{"compound": "Ba2In2P2O", "space_group": "I4/mmm", "method": "SCAN", "remark": "doubtful: it includes the strain energy of another functional's geometry", "formation energy from the elements [eV/atom]": -0.97}